Simulation summary

Within r2SCAN+rVV10, Rb2CuInCl6 (Fm-3m, no. 225) is found to have a crystallographic density Dx of 3.71 g/cc, an energy above the lowest-energy combination of other phases of 13 meV/atom and a cohesive energy of the solid of 3.31 eV per atom.
Within PBEsol+DMFT at 600 K, paramagnetic, CaFeO3 (calcium ferrate(IV)) (R3, no. 146) (double counting: following, kelvin: 600) is found to have a paramagnetic DMFT band gap of 1.5 eV, a DMFT long-time local moment along one axis in the paramagnetic state, maximum over sites of 4.6 Bohr magnetons and a highest DMFT-calculated instantaneous local moment along the quantization axis of 4.64 Bohr magnetons.
Ba3CaBiI5 (Cmmm, no. 65) was studied in vdW-DF-cx, where its E_f equals -1.55 eV per atom.
YI3 (yttrium iodide) (R-3, no. 148) was studied in r2SCAN+D4, where its E_f equals -1.64 eV per atom. Measurements on it find a formation enthalpy of -137 kcal/mol (298 K).
AgNbO3 (silver niobate) (R-3, no. 148) was studied in r2SCAN meta-GGA, where its crystallographic density Dx equals 6.12 g/cc, its energy above the lowest-energy combination of other phases equals 11 meV/atom and its cohesive energy of the solid equals 5.65 eV per atom. Experiment gives AgNbO3 (perovskite type) a density of 6.782 g/cm³ (X-ray cell volume).
Within r2SCAN meta-GGA, Sr3Pt3Bi4 (I-43d, no. 220) is found to have a calculated energy gap of 0.00 eV.
Y3Co3Fe2O12 (Ia-3d, no. 230) was studied in r2SCAN+U, where its total magnetic moment per atom equals 0.10 μB per atom.
MnCo2 (I4/mmm) was studied in DFT (PBE), where its crystallographic density Dx equals 8.62 g/cc, its energy above the lowest-energy combination of other phases equals 83 meV/atom, its cohesive energy of the solid equals 4.62 eV per atom and its Fermi-level density of states equals 1.17 per eV per atom.
Within spin-polarised G₀W₀@HSE06, Ag3Ni2F7 (C2/m, no. 12) (start: HSE06) is found to have an energy of the lowest unoccupied d state relative to the CBM (G0W0 on HSE06) of 2.47 eV.
Within r2SCAN fit to orders, MnCr2O5 (C2/c, no. 15) (transition: Néel) is found to have a Néel temperature in the mean-field approximation from a fit to the energies of magnetic configurations of 278 K, a Curie–Weiss temperature ΘCW from exchange parameters fitted to magnetic orderings of -200 K, a spin-wave bandwidth from exchange constants fitted to magnetic orderings of 55 meV and a spin-wave velocity (total-energy mapping) of 13.8 km/s.
Within r2SCAN with spin-orbit coupling, elpasolite Cs2NaYBr6 is found to have a r²SCAN spin-splitting energy ΔE at the VBM of 0.000 meV, a Rashba spin-orbit coupling strength at the top of the valence band in r2SCAN of 0.00 eV Å, a CBM split-off energy calculated with r²SCAN of 0.058 eV, a r²SCAN spin-splitting energy ΔE at the CBM of 0.000 meV and a r2SCAN Rashba coefficient αR at the CBM of 0.00 eV Å.
Within r2SCAN meta-GGA, Y2ZnPbBi (R3m, no. 160) is found to have a mean atomic volume of 27.3 Å³ per atom.